* ZrLu3O [Pm-3m]: DFT-r2SCAN Poisson's ratio νH in the Hill approximation 0.311, longitudinal wave speed cL in a polycrystal 3.651 km s⁻¹, S-wave velocity of the polycrystalline material 1.912 km s⁻¹, elastic-constant Debye temperature TD 230.4 K
* CuPd2Mg [Fm-3m]: DFT-HSE06 Poisson's ratio νH in the Hill approximation 0.298, longitudinal wave speed cL in a polycrystal 4.809 km s⁻¹, S-wave velocity of the polycrystalline material 2.577 km s⁻¹, elastic-constant Debye temperature TD 351.8 K
* TiRbFrCl6 [F-43m]: DFT-PBEsol Poisson's ratio νH in the Hill approximation 0.283, longitudinal wave speed cL in a polycrystal 2.345 km s⁻¹, S-wave velocity of the polycrystalline material 1.289 km s⁻¹, elastic-constant Debye temperature TD 139.2 K
* Ni4PtNb [F-43m]: DFT-PBEsol Poisson's ratio νH in the Hill approximation 0.293, longitudinal wave speed cL in a polycrystal 5.917 km s⁻¹, S-wave velocity of the polycrystalline material 3.203 km s⁻¹, elastic-constant Debye temperature TD 464.8 K
* rock-salt CaSe [Fm-3m]: DFT-r2SCAN Poisson's ratio νH in the Hill approximation 0.218, longitudinal wave speed cL in a polycrystal 5.161 km s⁻¹, S-wave velocity of the polycrystalline material 3.097 km s⁻¹, elastic-constant Debye temperature TD 343.3 K
* Rh3Ru [Cmmm]: DFT-PBEsol Poisson's ratio νH in the Hill approximation 0.245, longitudinal wave speed cL in a polycrystal 6.671 km s⁻¹, S-wave velocity of the polycrystalline material 3.876 km s⁻¹, elastic-constant Debye temperature TD 538.4 K; vs experiment: Rh0.75Ru0.25 (alloy, Fm-3m): Debye temperature 396.9 K (calorimetric, from 1.4 to 4.2 K data, low-temperature specific heat)
* cubic HgF2: DFT-PBEsol Poisson's ratio νH in the Hill approximation 0.435, longitudinal wave speed cL in a polycrystal 3.592 km s⁻¹, S-wave velocity of the polycrystalline material 1.217 km s⁻¹, elastic-constant Debye temperature TD 170.1 K
* PdV2 [Fd-3m]: DFT-PBEsol Poisson's ratio νH in the Hill approximation 0.332, longitudinal wave speed cL in a polycrystal 5.841 km s⁻¹, S-wave velocity of the polycrystalline material 2.929 km s⁻¹, elastic-constant Debye temperature TD 412.4 K
* AlPtW6 [Pm-3]: DFT-HSE06 Poisson's ratio νH in the Hill approximation 0.274, longitudinal wave speed cL in a polycrystal 5.398 km s⁻¹, S-wave velocity of the polycrystalline material 3.013 km s⁻¹, elastic-constant Debye temperature TD 401.4 K
* Ti3HfCN3 [Pm-3m]: DFT-r2SCAN Poisson's ratio νH in the Hill approximation 0.210, longitudinal wave speed cL in a polycrystal 8.560 km s⁻¹, S-wave velocity of the polycrystalline material 5.184 km s⁻¹, elastic-constant Debye temperature TD 785.3 K
* Na3AgBr3I [Pm-3m]: PET-OMAD-S (machine-learned potential) Poisson's ratio νH in the Hill approximation 0.296, longitudinal wave speed cL in a polycrystal 3.060 km s⁻¹, S-wave velocity of the polycrystalline material 1.647 km s⁻¹, elastic-constant Debye temperature TD 183.5 K
* SnInTi6 [Pm-3]: DFT-r2SCAN Poisson's ratio νH in the Hill approximation 0.320, longitudinal wave speed cL in a polycrystal 5.513 km s⁻¹, S-wave velocity of the polycrystalline material 2.836 km s⁻¹, elastic-constant Debye temperature TD 361.1 K